Computed values

bare W(110), surface W atom (bonded to H and 10 W; level with the adsorbate-free surface's top heavy atom; one of 2 alike) beside the adsorbed product of the step EtSH → SEt* + H* (EtSH dissociates at a bond to H), coverage 0.88 per nm² by RPBE ΔSCF on r2SCAN+rVV10 geometries (remark: its lab check passed, but had no case like this; the product may have lower forms) -> W 4f7/2 BE (vs. EF, one-point calibration to experiment) 31.19 eV, W 4f7/2 chemical shift referenced to the substrate's own W 4f7/2 line -0.20 eV
monoclinic HfO2(010) between W(110) electrodes, W atom (bonded to 1 O at 2.27 Å and 10 W at 2.59 to 3.29 Å; in the electrode's outer plane) in a stack by PBEsol ΔSCF on r2SCAN geometries (remark: atoms' shifts narrowly missed their lab check; one small model of the interface) -> W 4f7/2 BE (vs. EF, calibrated to one measured line) 30.85 eV, XPS binding-energy shift of W 4f referenced to the average line in the electrode's interior -0.25 eV, initial-state component of the tungsten 4f chemical shift from the mean peak position inside the electrode -0.14 eV, W 4f final-state shift (screening part only) relative to the electrode-interior mean -0.11 eV
α-cristobalite SiO2(101) with 4.9 Q³ silanols/nm², W atom (in C8H19N2OW; bonded to 2 N and O, and to O of the surface) of the adsorbed product of the step O-W(NtBu)2(NMe2)* + H2O → O-W(NtBu)2(OH)* + HNMe2 (earlier: W(NtBu)2(NMe2)2 binds at O-H and loses NMe2 as HNMe2), coverage 0.61 per nm² by PBEsol ΔSCF on r2SCAN+rVV10 geometries (remark: its lab check passed, but had no case like this; its calibration, in a metal, may not carry over; the product may have lower forms; less sure for a transition metal in a compound) -> EB(W 4f7/2) (adsorbate-free surface E_vac = 0, calibrated to one experimental line) 39.02 eV
gaseous tetrafluorooxotungsten (WOF4), W atom (bonded to O and 4 F), isolated molecule by HSE06 ΔSCF on r2SCAN+rVV10 geometries (remark: its lab check passed, but lacked some of these elements; its calibration, in a metal, may not carry over; functionals disagree widely; less sure for a transition metal in a compound) -> binding energy Eb of the tungsten 4f7/2 level with respect to the vacuum level on a scale anchored to one measured peak 45.36 eV
bare (110)-oriented molybdenum surface, W atom (in ClW; bonded to Cl, and to 4 Mo of the surface) of reacted WCl5 (split into ClW (on Mo) and 4 × Cl (on Mo)), coverage 0.89 per nm² by RPBE ΔSCF on r2SCAN+rVV10 geometries (remark: its lab check passed, but had no case like this; its calibration, in a metal, may not carry over; other products may be lower; less sure for a transition metal in a compound) -> W 4f7/2 BE (vs. EF, one-point calibration to experiment) 30.95 eV
bare monoclinic-phase WO3 (001) substrate by r2SCAN ΔSCF on r2SCAN+rVV10 geometries (remark: its lab check passed, but had no case like this; its calibration, in a metal, may not carry over) -> W 4f7/2 core-electron binding energy (CEBE) in the slab interior at ~8 Å depth, referred to vacuum and anchored to one measured line 41.65 eV
gaseous tetrachlorooxotungsten (WOCl4), W atom (bonded to O and 4 Cl), isolated molecule by PBEsol ΔSCF on r2SCAN+rVV10 geometries (remark: its lab check passed, but lacked some of these elements; its calibration, in a metal, may not carry over; functionals disagree widely; less sure for a transition metal in a compound) -> binding energy Eb of the tungsten 4f7/2 level with respect to the vacuum level on a scale anchored to one measured peak 42.41 eV
bare WC(0001), ending in W, surface W atom (bonded to 6 C; 2.8 Å below the surface's top heavy atom; one of 12 alike) by r2SCAN ΔSCF on r2SCAN+rVV10 geometries (remark: its lab check passed, but had no case like this; the slab is probably too thin, so it may be 0.4 eV off; its calibration, in a metal, may not carry over) -> W 4f7/2 BE (vs. EF, one-point calibration to experiment) 31.75 eV